First-principles data

crystal	space group	functional	remark	heat of formation [eV per atom]
BeMg3S2Se2	R3m	r2SCAN+rVV10	doubtful: it includes the strain energy of another functional's geometry	-1.40